Relaxed structures from a DFT study of an ordered monolayer of the phosphonic acid C10H6F17O3P (R-PO(OH)2 → RPO3H* + H*, R = 1H,1H,2H,2H-perfluorodecyl, H* on a surface anion) on bare tetragonal SrTiO3(001), SrO-ended

They can include metastable forms, forms that only their symmetry keeps from distorting, and reference structures, such as a clean host or a free molecule. Many lattices were held, and may come from another functional. Learned potentials proposed many of the starting structures, and made any amorphous part.

A slab (10 C, 17 F, 6 H, 17 O, 1 P, 6 Sr and 4 Ti atoms), relaxed in rev-vdW-DF2 with the first 10 atoms held:
61
Lattice="5.5023 0 0 0 5.5023 0 0 0 42" pbc="T T F"
O 5.495 0.001 1
O 2.754 2.752 1
Sr 2.751 0.003 1.193
Sr 5.499 2.754 1.193
Ti 5.501 0.002 2.918
O 1.31 1.441 2.95
Ti 2.749 2.753 2.918
O 4.061 1.313 2.957
O 4.188 4.064 2.958
O 1.437 4.192 2.951
O 2.718 2.717 4.947
O 0.047 0.036 4.95
Sr 5.49 2.745 4.957
Sr 2.727 0.003 5.061
O 4.144 4.126 6.816
O 4.201 1.431 6.856
Ti 2.718 2.745 6.872
O 1.336 4.074 6.866
Ti 5.454 5.48 6.876
O 1.415 1.357 7.018
Sr 0.007 2.717 8.631
O 2.901 2.964 8.975
O 5.294 5.358 9.019
H 0.587 0.14 9.537
H 2.652 2.155 9.497
O 1.78 1.093 10.654
Sr 3.463 4.641 10.757
O 5.392 2.795 11.098
P 1.153 2.109 11.686
O 2.187 3.121 12.169
H 0.14 0.138 12.536
C 0.603 1.013 13.029
H 1.497 0.616 13.534
H 4.311 2.166 13.556
C 5.145 1.633 14.046
F 3.705 5.239 14.115
H 0.171 2.35 14.694
C 4.553 0.53 14.899
F 0.034 5.185 15.366
F 2.606 1.662 15.63
C 3.728 1.042 16.122
F 2.556 4.509 16.515
F 4.487 1.98 16.768
C 3.296 5.455 17.166
F 4.42 4.869 17.669
F 1.318 1.071 17.901
C 2.462 0.504 18.38
F 1.309 3.961 18.839
F 3.202 1.466 19.008
C 2.073 4.915 19.447
F 3.215 4.334 19.916
F 0.132 0.564 20.233
C 1.277 5.476 20.68
F 0.06 3.472 21.177
F 2.043 0.915 21.309
C 0.884 4.397 21.749
F 2.008 3.769 22.203
F 4.53 0.14 22.659
C 0.143 4.966 23.006
F 0.949 0.283 23.717
F 5.292 3.923 23.795

A slab (10 C, 17 F, 6 H, 17 O, 1 P, 6 Sr and 4 Ti atoms), relaxed in rev-vdW-DF2 with the first 10 atoms held:
61
Lattice="5.5023 0 0 0 5.5023 0 0 0 42" pbc="T T F"
O 5.495 0.001 1
O 2.754 2.752 1
Sr 2.751 0.003 1.193
Sr 5.499 2.754 1.193
Ti 5.501 0.002 2.918
O 1.31 1.441 2.95
Ti 2.749 2.753 2.918
O 4.061 1.313 2.957
O 4.188 4.064 2.958
O 1.437 4.192 2.951
Sr 2.707 0.007 5.009
O 0.113 0.051 4.954
O 2.669 2.682 4.954
Sr 5.486 2.768 4.966
O 4.06 4.231 6.721
O 4.304 1.506 6.836
Ti 2.715 2.715 6.899
Ti 5.423 5.488 6.876
O 1.282 4.002 6.964
O 1.532 1.227 7.168
O 3.026 2.94 8.797
Sr 0.033 2.774 8.891
O 5.147 5.295 8.957
Sr 2.603 5.363 9.291
H 3.162 2.492 9.732
H 0.018 0.216 9.779
O 0.951 1.257 10.661
O 3.33 1.891 11.018
O 1.482 3.691 10.999
P 1.862 2.262 11.427
H 5.482 0.688 13.012
C 1.735 1.975 13.207
H 2.504 1.214 13.417
C 0.368 1.466 13.689
H 5.129 2.279 13.739
H 2.027 2.898 13.735
F 4.242 4.838 14.902
F 1.419 5.296 15.013
C 0.537 0.864 15.073
C 4.727 0.331 15.721
F 3.831 1.364 15.733
F 1.08 1.799 15.927
F 3.045 3.734 17.063
F 0.248 4.229 17.149
C 4.864 5.268 17.18
C 3.536 4.746 17.833
F 2.642 0.272 17.862
F 5.355 0.76 17.975
F 1.897 2.663 19.23
F 4.604 3.177 19.288
C 3.712 4.21 19.305
C 2.394 3.689 19.977
F 1.488 4.711 20.009
F 4.203 5.221 20.08
F 0.745 1.608 21.448
C 2.576 3.171 21.446
F 3.467 2.139 21.455
C 1.274 2.643 22.13
F 0.356 3.627 22.244
F 3.047 4.184 22.232
F 1.595 2.214 23.376

A slab (10 C, 17 F, 6 H, 17 O, 1 P, 6 Sr and 4 Ti atoms), relaxed in rev-vdW-DF2 with the first 10 atoms held:
61
Lattice="5.5023 0 0 0 5.5023 0 0 0 42" pbc="T T F"
O 5.495 0.001 1
O 2.754 2.752 1
Sr 2.751 0.003 1.193
Sr 5.499 2.754 1.193
Ti 5.501 0.002 2.918
O 1.31 1.441 2.95
Ti 2.749 2.753 2.918
O 4.061 1.313 2.957
O 4.188 4.064 2.958
O 1.437 4.192 2.951
O 2.644 2.755 4.947
O 0.114 0.001 4.956
Sr 0.005 2.749 4.965
Sr 2.727 5.49 5.017
O 4.249 1.479 6.754
O 4.066 4.206 6.776
Ti 2.752 2.677 6.883
Ti 5.454 5.433 6.885
O 1.489 1.302 7.084
O 1.283 4.064 7.06
Sr 0.012 2.622 8.844
O 3.079 2.868 8.826
O 5.144 0.149 8.948
Sr 2.669 5.347 9.391
H 2.648 2.432 9.637
H 0.021 5.188 9.752
O 0.79 4.092 10.634
O 1.809 1.825 10.782
P 1.764 3.228 11.511
O 3.113 3.929 11.54
H 0.198 2.244 13.01
H 5.162 4.694 12.987
C 1.003 2.989 13.13
C 0.431 4.306 13.672
H 1.765 2.571 13.808
H 1.227 5.06 13.785
F 3.739 0.358 14.838
F 4.245 3.185 14.922
C 5.294 4.083 15.027
F 0.25 0.797 15.688
C 4.731 5.389 15.667
F 0.711 3.544 15.901
F 2.621 1.571 16.976
F 3.119 4.361 17.078
C 4.153 5.252 17.119
C 3.622 1.08 17.761
F 4.653 1.973 17.798
F 5.14 4.768 17.927
F 1.527 2.732 19.13
F 2.037 0.021 19.204
C 3.071 0.912 19.226
C 2.547 2.236 19.886
F 3.572 3.139 19.918
F 4.073 0.425 20.014
F 0.463 3.905 21.339
F 0.981 1.185 21.365
C 2.02 2.069 21.353
C 1.498 3.379 22.024
F 3.026 1.598 22.149
F 2.484 4.296 22.127
F 1.071 3.071 23.275

A slab (20 C, 34 F, 12 H, 48 O, 2 P, 18 Sr and 12 Ti atoms), relaxed in rev-vdW-DF2 with the first 30 atoms held:
146
Lattice="-5.5023 11.0046 0 -5.5023 -5.5023 0 0 0 42" pbc="T T F"
O -5.509 0.001 1
O -0.007 0.001 1
O -8.251 2.752 1
O -2.748 2.752 1
O -5.509 5.503 1
O -8.251 8.255 1
Sr -5.506 -2.748 1.193
Sr -8.254 0.002 1.193
Sr -2.751 0.002 1.193
Sr -5.506 2.754 1.193
Sr -8.254 5.505 1.193
Sr -5.506 8.256 1.193
O -4.192 -4.062 2.95
Ti -2.753 -2.749 2.918
Ti -5.504 0.002 2.918
Ti -0.002 0.002 2.918
O -4.192 1.441 2.95
Ti -8.255 2.753 2.918
Ti -2.753 2.753 2.918
Ti -5.504 5.505 2.918
O -4.192 6.943 2.95
O -6.817 -1.438 2.958
O -4.065 -1.311 2.951
O -6.943 1.313 2.957
O -1.441 1.313 2.957
O -6.817 4.064 2.958
O -9.568 4.192 2.951
O -4.065 4.192 2.951
O -6.943 6.816 2.957
O -6.817 9.567 2.958
O -5.314 -0.09 4.93
O -2.795 2.679 4.91
O -8.337 2.941 4.921
O -5.579 5.454 4.904
Sr -5.531 -2.76 4.973
O -2.783 -2.69 5.024
Sr -2.742 0.066 5.011
Sr -5.435 2.822 4.954
Sr -2.82 5.432 4.965
O -10.961 5.48 5.018
Sr -8.191 5.513 5.006
Sr -5.517 8.232 4.969
O -6.89 1.363 6.473
O -6.788 -1.473 6.724
O -4.224 6.966 6.688
Ti -5.542 0.069 6.819
Ti -8.188 2.703 6.805
O -4.131 4.12 6.804
Ti -2.738 -2.714 6.927
O -1.448 1.307 6.948
Ti -10.974 5.525 6.922
O -6.946 6.812 6.939
O -4.186 -4.038 7.021
Ti -2.715 2.838 7.014
Ti -5.412 5.539 7.013
O -6.795 9.574 7.037
O -4.213 1.391 7.103
O -6.86 4.033 7.113
O -4.046 -1.321 7.219
O -9.579 4.211 7.176
O -6.123 0.014 8.721
O -8.308 2.128 8.707
Sr -5.361 8.171 8.847
Sr -5.616 -2.586 8.89
Sr -2.741 0.152 8.925
O -2.72 2.914 8.886
Sr -8.117 5.511 8.862
O -5.307 5.562 8.869
Sr -5.319 2.917 8.964
O -0.198 0.311 9.098
O -7.942 8.019 9.121
H -5.556 0.413 9.434
H -7.85 2.719 9.36
H -10.768 5.34 9.846
H -2.919 -2.524 9.851
Sr -2.818 5.463 9.942
O -7.172 3.69 10.51
O -4.082 -1.429 10.626
O -9.632 4.115 10.6
O -4.672 1.006 10.677
P -8.472 3.382 11.339
O -6.412 -0.791 11.396
P -4.944 -0.373 11.38
O -8.726 1.893 11.526
F -1.821 0.081 11.572
F -5.094 -4.951 12.537
F -4.956 4.587 12.485
H -8.231 5.268 12.803
H -3.31 1.679 12.914
C -8.205 4.178 12.942
C -1.887 0.117 12.969
C -4.413 -0.194 13.116
F -6.361 -3.252 13.193
H -6.533 2.778 13.255
F -1.722 -1.185 13.392
C -3.204 0.701 13.411
C -0.604 0.915 13.379
H -4.273 -1.201 13.532
H -5.287 0.239 13.631
C -6.911 3.736 13.649
H -9.066 3.914 13.572
C -5.761 4.736 13.61
F -6.211 6.035 13.609
F -3.61 -3.588 14.159
F -2.61 5.048 14.152
H -3.139 0.889 14.494
H -7.139 3.578 14.71
F -3.915 6.76 14.716
C -5.587 -4.79 14.844
F -4.397 3.247 14.837
C -4.836 4.548 14.856
F -10.628 4.941 14.992
C -3.582 5.472 15.012
C -4.456 -3.756 15.22
F -5.087 -2.576 15.473
F -1.122 0.89 15.722
F -6.904 1.571 15.732
F -6.966 7.788 15.796
F -5.608 4.724 15.983
F -6.172 -0.466 16.199
F -8.457 5.695 16.263
C -2.998 5.455 16.477
C -9.074 6.896 16.464
F -2.941 -1.775 16.607
C -7.04 0.51 16.582
C -7.938 7.965 16.735
F -2.989 4.173 16.948
F -4.498 1.548 17.072
F -3.803 6.215 17.278
F -5.109 8.723 17.493
F -4.393 -4.212 17.551
C -6.638 0.993 18.018
C -7.275 7.863 18.148
C -5.083 1.086 18.218
F -7.19 2.223 18.235
F -6.792 6.598 18.318
F -1.044 -0.861 18.355
C -6.099 8.869 18.397
F -4.6 -0.16 18.487
F -7.135 0.121 18.944
F -4.88 3.323 19.078
F -8.211 8.118 19.11
C -4.635 2.032 19.378
F -3.307 1.881 19.577
F -5.593 8.629 19.63
F -5.287 1.711 20.522

A slab (20 C, 34 F, 12 H, 48 O, 2 P, 18 Sr and 12 Ti atoms), relaxed in rev-vdW-DF2 with the first 30 atoms held:
146
Lattice="-5.5023 11.0046 0 -5.5023 -5.5023 0 0 0 42" pbc="T T F"
O -5.509 0.001 1
O -0.007 0.001 1
O -8.251 2.752 1
O -2.748 2.752 1
O -5.509 5.503 1
O -8.251 8.255 1
Sr -5.506 -2.748 1.193
Sr -8.254 0.002 1.193
Sr -2.751 0.002 1.193
Sr -5.506 2.754 1.193
Sr -8.254 5.505 1.193
Sr -5.506 8.256 1.193
O -4.192 -4.062 2.95
Ti -2.753 -2.749 2.918
Ti -5.504 0.002 2.918
Ti -0.002 0.002 2.918
O -4.192 1.441 2.95
Ti -8.255 2.753 2.918
Ti -2.753 2.753 2.918
Ti -5.504 5.505 2.918
O -4.192 6.943 2.95
O -6.817 -1.438 2.958
O -4.065 -1.311 2.951
O -6.943 1.313 2.957
O -1.441 1.313 2.957
O -6.817 4.064 2.958
O -9.568 4.192 2.951
O -4.065 4.192 2.951
O -6.943 6.816 2.957
O -6.817 9.567 2.958
O -5.578 0.192 4.925
O -2.829 2.699 4.904
O -8.069 8.168 4.931
O -5.538 10.939 4.911
Sr -5.582 -2.823 4.953
Sr -2.692 0.066 4.966
O -8.209 2.728 5.02
Sr -5.439 2.764 5.001
Sr -8.275 5.499 4.971
Sr -2.766 5.486 4.964
O -5.528 5.559 5.022
Sr -5.497 8.322 5.005
O -4.165 -1.413 6.473
O -6.995 -1.27 6.693
O -9.521 6.769 6.736
Ti -2.801 -2.677 6.818
Ti -5.442 -0.047 6.813
O -1.364 1.386 6.796
Ti -8.226 2.779 6.92
O -9.717 4.046 6.941
O -4.212 4.034 6.929
Ti -5.483 5.537 6.929
Ti -5.47 -5.405 7.012
Ti -2.663 2.789 7.012
O -6.956 4.229 7.029
O -4.027 6.805 7.035
O -1.484 -1.336 7.096
O -4.091 1.257 7.12
O -6.816 1.474 7.188
O -6.78 6.944 7.205
O -3.355 -2.724 8.737
O -5.551 -0.631 8.714
O -5.472 -5.329 8.884
Sr -8.106 -0.093 8.857
Sr -5.358 2.75 8.869
O -2.551 2.8 8.87
Sr -8.362 5.672 8.886
Sr -5.505 8.422 8.88
Sr -2.572 0.176 8.996
O -8.494 3.072 9.127
O -5.176 5.242 9.096
H -5.114 -0.038 9.381
H -2.781 -2.343 9.453
H -8.02 2.589 9.848
H -5.651 5.728 9.814
Sr -5.541 -2.789 9.981
O -4.47 0.937 10.538
O -6.925 1.403 10.607
O -6.742 6.838 10.555
O -1.865 -1.756 10.703
P -5.783 0.646 11.354
O -9.07 7.419 11.408
P -7.605 7.849 11.377
O -6.059 -0.846 11.505
H -4.905 8.227 12.233
F -2.473 1.962 12.505
H -5.55 2.514 12.842
C -5.559 1.421 12.973
H -5.614 9.643 13.046
C -6.916 7.899 13.053
C -5.525 8.548 13.089
H -3.938 -0.029 13.326
H -6.883 6.853 13.402
H -6.457 1.184 13.565
C -4.304 0.932 13.722
C -3.141 1.912 13.724
F -8.124 3.458 13.657
H -7.613 8.442 13.709
F -5.406 -3.396 13.991
F -3.581 3.191 13.987
F -4.266 6.854 14.175
C -4.752 8.141 14.331
F -1.639 0.263 14.522
C -9.055 3.578 14.663
F -9.515 4.869 14.667
F -6.671 -1.74 14.76
H -4.56 0.766 14.778
C -2.079 1.534 14.804
C -6.319 -3.044 14.946
F -5.564 8.127 15.449
F -6.026 3.29 15.488
F -4.13 -1.461 15.606
F -7.018 5.273 15.632
F -2.718 1.506 16.02
C -8.348 3.321 16.039
F -8.811 7.514 15.959
F -8.158 1.979 16.204
C -6.95 4.025 16.179
C -5.641 -3.159 16.361
C -4.19 -2.559 16.42
F -5.569 -4.471 16.725
F -4.552 5.32 16.785
F -1.772 -1.217 16.878
F -9.164 3.779 17.037
F -6.42 -2.489 17.262
F -4.235 3.287 17.616
C -6.457 4.159 17.662
C -4.917 4.459 17.777
C -3.753 -2.119 17.861
C -2.212 -1.869 17.99
F -7.081 7.935 18.084
F -4.408 -0.963 18.183
F -6.717 2.991 18.322
F -7.149 5.17 18.262
F -7.743 -0.052 18.42
F -4.112 -3.094 18.748
F -2.169 0.275 19.086
C -4.501 5.091 19.148
F -4.845 6.409 19.149
C -1.789 -1.012 19.227
F -5.945 9.953 19.342
C -2.971 5.002 19.465
F -2.605 3.734 19.75
F -5.166 4.456 20.161
F -2.338 -1.514 20.36
F -8.209 0.272 20.544

A slab (20 C, 34 F, 12 H, 48 O, 2 P, 18 Sr and 12 Ti atoms), relaxed in rev-vdW-DF2 with the first 30 atoms held:
146
Lattice="-5.5023 11.0046 0 -5.5023 -5.5023 0 0 0 42" pbc="T T F"
O -5.509 0.001 1
O -0.007 0.001 1
O -8.251 2.752 1
O -2.748 2.752 1
O -5.509 5.503 1
O -8.251 8.255 1
Sr -5.506 -2.748 1.193
Sr -8.254 0.002 1.193
Sr -2.751 0.002 1.193
Sr -5.506 2.754 1.193
Sr -8.254 5.505 1.193
Sr -5.506 8.256 1.193
O -4.192 -4.062 2.95
Ti -2.753 -2.749 2.918
Ti -5.504 0.002 2.918
Ti -0.002 0.002 2.918
O -4.192 1.441 2.95
Ti -8.255 2.753 2.918
Ti -2.753 2.753 2.918
Ti -5.504 5.505 2.918
O -4.192 6.943 2.95
O -6.817 -1.438 2.958
O -4.065 -1.311 2.951
O -6.943 1.313 2.957
O -1.441 1.313 2.957
O -6.817 4.064 2.958
O -9.568 4.192 2.951
O -4.065 4.192 2.951
O -6.943 6.816 2.957
O -6.817 9.567 2.958
O -5.422 -0.115 4.949
Sr -5.44 2.773 4.917
O -2.775 2.768 4.9
O -8.244 2.894 4.933
O -10.951 5.477 4.942
Sr -5.563 -2.774 4.987
O -2.807 -2.74 5
Sr -2.725 0.07 4.98
O -5.623 5.43 4.961
Sr -2.733 5.444 4.992
Sr -8.28 5.525 5.001
Sr -5.505 8.313 5
O -6.743 1.486 6.664
O -4.108 6.827 6.652
Ti -8.215 2.763 6.834
Ti -2.773 -2.736 6.898
O -6.941 -1.321 6.903
O -1.463 -1.314 6.892
Ti -5.536 0.027 6.857
O -4.04 1.247 6.898
O -1.329 1.445 6.852
O -4.293 4.01 6.859
Ti -5.45 5.57 6.871
Ti -0.035 0.016 6.997
Ti -2.809 2.807 7.019
O -9.553 6.817 6.998
O -6.81 6.947 6.98
O -9.685 4.023 7.072
O -4.203 -1.469 7.196
O -6.994 4.225 7.197
O -8.187 2.159 8.723
Sr -5.727 -2.828 8.834
Sr -2.704 0.019 8.823
Sr -5.557 2.768 8.81
O -0.121 0.045 8.862
O -5.747 0.267 8.894
O -2.826 2.714 8.869
Sr -5.464 8.317 8.915
Sr -8.427 5.581 8.95
O -5.085 5.732 9.024
O -7.939 8.193 9.053
H -8.523 2.745 9.45
H -5.181 0.033 9.695
H -5.671 5.337 9.716
H -3.058 -2.745 9.847
Sr -8.026 -0.083 9.869
O -6.751 4.249 10.526
O -9.167 3.661 10.676
O -4.102 -0.379 10.829
O -4.261 -2.923 10.911
O -6.348 -1.537 11.102
P -7.774 3.399 11.349
O -7.398 1.919 11.394
P -4.845 -1.595 11.455
F -1.876 -1.637 12.132
F -4.563 4.342 12.662
C -7.824 4.058 13.035
H -8.035 5.138 13.003
F -5.282 10.212 13.091
H -3.384 0.275 13.212
C -4.621 -1.506 13.262
C -2.072 -1.373 13.473
H -8.684 3.574 13.522
F -5.796 5.991 13.496
H -5.519 -1.005 13.648
H -6.212 2.728 13.644
H -4.617 -2.53 13.667
C -3.402 -0.7 13.724
C -5.399 4.692 13.721
F -1.13 0.811 13.806
C -0.824 -0.527 13.924
C -6.577 3.741 13.87
F -7.503 8.403 14.114
F -7.772 -0.957 14.303
F -8.721 1.047 14.284
H -3.46 -0.507 14.807
H -6.856 3.754 14.936
F -9.583 6.295 14.891
C -4.531 4.68 15.018
C -3.133 5.372 14.966
F -6.059 1.002 15.388
F -4.319 3.369 15.369
F -5.182 9.021 15.428
C -5.832 10.221 15.388
C -10.384 5.864 15.913
F -5.268 5.28 16.012
F -1.405 -0.85 16.235
F -5.676 -4.107 16.318
F -5.968 -0.98 16.385
C -8.057 0.172 16.403
C -6.495 0.278 16.462
F -7.579 6.88 16.642
F -8.613 4.448 16.661
F -8.589 1.353 16.839
F -3.735 0.998 16.937
C -9.434 5.454 17.09
F -2.929 4.678 17.257
C -8.509 6.618 17.605
F -6.171 2.318 17.654
F -3.75 -3.262 17.813
C -5.97 0.973 17.773
C -4.455 0.717 18.065
F -10.199 4.992 18.125
F -4.277 -0.595 18.392
F -5.547 7.093 18.424
F -6.689 0.513 18.84
F -7.238 5.033 18.892
C -7.759 6.294 18.942
F -3.928 2.877 19.012
C -3.847 1.552 19.24
F -6.994 8.561 19.193
C -6.582 7.275 19.268
F -2.543 1.214 19.367
F -8.651 6.363 19.973
F -4.486 1.267 20.399
F -6.156 7.03 20.53

A slab (20 C, 34 F, 12 H, 48 O, 2 P, 18 Sr and 12 Ti atoms), relaxed in rev-vdW-DF2 with the first 30 atoms held:
146
Lattice="-5.5023 11.0046 0 -5.5023 -5.5023 0 0 0 42" pbc="T T F"
O -5.509 0.001 1
O -0.007 0.001 1
O -8.251 2.752 1
O -2.748 2.752 1
O -5.509 5.503 1
O -8.251 8.255 1
Sr -5.506 -2.748 1.193
Sr -8.254 0.002 1.193
Sr -2.751 0.002 1.193
Sr -5.506 2.754 1.193
Sr -8.254 5.505 1.193
Sr -5.506 8.256 1.193
O -4.192 -4.062 2.95
Ti -2.753 -2.749 2.918
Ti -5.504 0.002 2.918
Ti -0.002 0.002 2.918
O -4.192 1.441 2.95
Ti -8.255 2.753 2.918
Ti -2.753 2.753 2.918
Ti -5.504 5.505 2.918
O -4.192 6.943 2.95
O -6.817 -1.438 2.958
O -4.065 -1.311 2.951
O -6.943 1.313 2.957
O -1.441 1.313 2.957
O -6.817 4.064 2.958
O -9.568 4.192 2.951
O -4.065 4.192 2.951
O -6.943 6.816 2.957
O -6.817 9.567 2.958
O -5.444 0.078 4.9
O -2.947 2.826 4.925
O -8.187 8.286 4.912
O -5.414 10.817 4.932
Sr -5.431 -2.67 4.959
Sr -2.82 -0.061 4.966
Sr -8.232 0.013 4.964
Sr -5.513 2.679 4.998
O -8.319 2.78 5.022
Sr -8.255 5.528 4.972
O -5.479 5.457 5.019
Sr -5.579 8.25 5.006
O -1.346 1.407 6.476
O -6.975 -1.263 6.676
O -9.525 6.773 6.734
O -4.129 -1.38 6.802
Ti -0.078 0.048 6.822
Ti -2.701 2.692 6.816
O -6.795 1.454 6.925
Ti -8.295 2.735 6.925
Ti -5.53 5.474 6.909
Ti -2.854 -2.784 7.02
Ti -5.542 -0.088 7.022
O -6.973 4.196 7.028
O -4.069 6.787 7.038
O -6.803 6.95 6.955
O -1.407 -1.28 7.1
O -4.016 1.35 7.132
O -9.689 4.036 7.215
O -4.214 4.076 7.184
O -5.527 -4.898 8.733
O -2.107 2.831 8.714
Sr -5.533 2.656 8.838
O -2.926 -2.792 8.888
O -5.569 -0.218 8.869
Sr -8.17 -0.139 8.854
Sr -8.428 5.607 8.899
Sr -5.664 8.232 8.875
Sr -2.942 -0.181 9.014
O -8.004 2.422 9.085
O -5.813 5.697 9.153
H -2.742 2.401 9.35
H -0.404 0.017 9.442
H -8.488 2.89 9.81
H -5.326 5.269 9.898
Sr -5.459 -2.73 9.997
O -3.779 1.782 10.417
O -9.565 3.918 10.602
O -0.961 -0.913 10.655
O -4.071 4.237 10.749
P -3.411 2.973 11.373
P -10.585 4.818 11.364
O -10.117 6.269 11.371
O -1.909 3.097 11.581
F -3.621 -0.434 11.792
F -5.688 0.181 12.339
H -5.129 7.604 12.403
H -6.796 8.193 12.657
H -5.33 2.643 12.796
F -4.603 -2.402 12.862
C -4.436 -0.028 12.862
C -4.241 2.567 12.946
C -5.764 8.237 13.045
C -5.253 9.682 13.054
H -9.768 4.254 13.539
F -5.815 5.455 13.454
H -2.779 1.073 13.6
C -3.872 1.202 13.559
H -5.947 10.338 13.601
C -4.459 -1.341 13.722
H -3.965 3.347 13.675
F -3.223 -1.441 14.307
F -6.778 -1.25 14.311
F -7.707 6.289 14.262
C -5.745 7.625 14.429
F -5.941 -3.852 14.509
C -6.357 6.189 14.48
H -4.234 1.174 14.6
C -5.55 -1.51 14.831
F -7.055 3.426 14.861
F -4.442 7.531 14.896
F -6.433 8.412 15.329
C -5.558 -2.952 15.466
F -5.299 -0.602 15.831
F -4.805 4.984 15.826
C -6.107 5.407 15.816
F -4.294 -3.248 15.881
C -7.033 4.153 16.02
F -2.06 0.262 16.168
F -8.296 4.591 16.289
F -2.255 2.862 16.358
F -7.824 1.325 16.503
C -6.53 -3.147 16.681
F -5.405 2.58 16.792
F -6.302 6.253 16.869
F -5.515 -5.3 17.02
C -1.216 0.841 17.074
C -6.554 3.209 17.189
C -7.581 2.096 17.603
F -6.042 -2.469 17.76
F -3.444 -1.089 18.04
F -8.745 2.68 18.012
F -3.144 4.888 18.212
F -6.01 0.448 18.34
F -6.281 3.984 18.278
C -1.819 0.627 18.501
F -6.889 9.269 18.468
F -2.87 1.483 18.68
C -2.339 -0.826 18.767
C -7.098 1.152 18.758
C -8.172 0.118 19.242
F -0.862 0.898 19.434
F -6.748 1.898 19.848
F -3.702 6.239 19.853
F -2.654 -0.938 20.079
F -7.585 -0.717 20.132

A slab (20 C, 34 F, 12 H, 48 O, 2 P, 18 Sr and 12 Ti atoms), relaxed in rev-vdW-DF2 with the first 30 atoms held:
146
Lattice="-5.5023 11.0046 0 -5.5023 -5.5023 0 0 0 42" pbc="T T F"
O -5.509 0.001 1
O -0.007 0.001 1
O -8.251 2.752 1
O -2.748 2.752 1
O -5.509 5.503 1
O -8.251 8.255 1
Sr -5.506 -2.748 1.193
Sr -8.254 0.002 1.193
Sr -2.751 0.002 1.193
Sr -5.506 2.754 1.193
Sr -8.254 5.505 1.193
Sr -5.506 8.256 1.193
O -4.192 -4.062 2.95
Ti -2.753 -2.749 2.918
Ti -5.504 0.002 2.918
Ti -0.002 0.002 2.918
O -4.192 1.441 2.95
Ti -8.255 2.753 2.918
Ti -2.753 2.753 2.918
Ti -5.504 5.505 2.918
O -4.192 6.943 2.95
O -6.817 -1.438 2.958
O -4.065 -1.311 2.951
O -6.943 1.313 2.957
O -1.441 1.313 2.957
O -6.817 4.064 2.958
O -9.568 4.192 2.951
O -4.065 4.192 2.951
O -6.943 6.816 2.957
O -6.817 9.567 2.958
O -5.447 0.077 4.903
O -2.946 2.832 4.925
O -8.19 8.291 4.91
O -5.414 10.817 4.93
Sr -5.431 -2.674 4.953
Sr -2.819 -0.062 4.965
Sr -8.241 0.015 4.962
Sr -5.514 2.685 5.002
O -8.314 2.78 5.024
Sr -8.246 5.52 4.97
O -5.478 5.452 5.022
Sr -5.573 8.245 5.006
O -1.341 1.411 6.471
O -6.987 -1.254 6.685
O -9.518 6.765 6.729
O -4.139 -1.388 6.799
Ti -0.072 0.045 6.816
Ti -2.702 2.688 6.812
O -6.788 1.464 6.929
Ti -8.289 2.729 6.929
Ti -5.53 5.467 6.924
O -6.796 6.965 6.94
Ti -2.849 -2.791 7.01
Ti -5.545 -0.092 7.009
O -6.985 4.207 7.034
O -4.055 6.777 7.038
O -1.414 -1.27 7.095
O -4.008 1.342 7.117
O -9.698 4.029 7.21
O -4.229 4.063 7.196
O -5.52 -4.891 8.731
O -2.107 2.816 8.705
O -2.925 -2.791 8.881
Sr -8.17 -0.152 8.864
O -5.558 -0.194 8.865
Sr -5.503 2.592 8.879
Sr -8.427 5.603 8.885
Sr -5.672 8.252 8.878
Sr -2.927 -0.187 8.967
O -8.003 2.426 9.105
O -5.822 5.742 9.131
H -0.414 0.037 9.438
H -2.692 2.362 9.37
H -8.49 2.899 9.823
H -5.352 5.264 9.856
Sr -5.463 -2.703 9.986
O -3.646 1.709 10.503
O -9.601 3.994 10.586
O -4.174 4.15 10.627
O -1.016 -0.888 10.665
O -4.711 -4.683 11.419
P -3.394 3.01 11.352
P -10.637 4.859 11.374
O -1.911 3.317 11.507
F -5.415 0.202 12.041
H -5.014 7.613 12.404
H -6.723 8.111 12.578
F -4.683 -2.027 12.841
H -5.251 2.837 12.866
H -2.959 0.845 13.013
C -4.165 2.69 12.965
C -5.713 8.212 13.012
C -5.284 9.681 13.046
C -5.01 0.329 13.355
F -5.649 5.447 13.417
C -3.842 1.284 13.508
H -9.811 4.299 13.546
H -6.019 10.287 13.596
H -3.808 3.459 13.665
C -4.706 -1.139 13.888
F -6.105 0.833 14.034
F -7.597 6.155 14.199
F -3.453 -1.156 14.442
C -6.247 6.142 14.438
C -5.735 7.613 14.4
F -5.907 -3.974 14.457
F -6.978 -1.57 14.468
H -3.616 1.326 14.585
F -7.02 3.445 14.856
C -5.714 -1.655 14.965
F -4.464 7.622 14.951
F -6.545 8.353 15.238
C -5.494 -3.131 15.451
F -4.171 -3.347 15.696
F -4.66 4.939 15.755
C -5.957 5.377 15.78
C -6.905 4.151 16.021
F -5.593 -0.834 16.059
F -1.865 -0.03 16.212
F -8.132 4.638 16.362
F -7.821 1.362 16.574
F -5.326 2.478 16.646
F -2.067 2.515 16.639
F -10.718 5.386 16.749
C -6.299 -3.478 16.757
F -6.105 6.238 16.829
C -0.905 0.483 17.036
C -6.393 3.171 17.143
C -7.465 2.135 17.64
F -5.69 -2.88 17.822
F -8.564 2.804 18.097
F -2.97 -1.548 18.152
F -5.977 3.914 18.213
F -2.722 4.732 18.171
F -6.373 8.794 18.246
C -1.287 0.137 18.514
F -5.82 0.582 18.462
C -1.772 -1.333 18.736
C -6.987 1.199 18.804
F -2.291 0.969 18.927
C -8.01 0.079 19.196
F -0.195 0.331 19.309
F -3.689 6.113 19.58
F -6.774 1.957 19.92
F -1.903 -1.542 20.068
F -7.495 -0.621 20.234
